Computed values

r2SCAN meta-GGA gives platinum impurity at the (11-21)[1-100] symmetric tilt boundary in hexagonal close-packed ruthenium (Ru substitutional site, 0.7 Å off the boundary plane, 1 solute/0.84 nm²) (remark: this method missed its lab check) a segregation energy relative to a substitutional site in bulk Ru (negative = favorable segregation) of -0.13 eV.